Crystal & Symmetry & Case & Method & Remark & Binding energy to the dislocation in charge state -1 (positive = attractive) [eV] \\
\hline
SiC & #216 & Mg_Si substitutional defect in the Si core of a pure-edge Lomer dislocation, Burgers vector 1/2⟨110⟩, line along ⟨110⟩, glide plane (001), core structure: 5/7 ring, one defect per 12.3 Å of line & dielectric-dependent r2SCAN hybrid on r2SCAN geometries & the same calculation in r2SCAN missed its lab check in Si; the crystal between the cell's cores is strongly sheared & 1.97 \\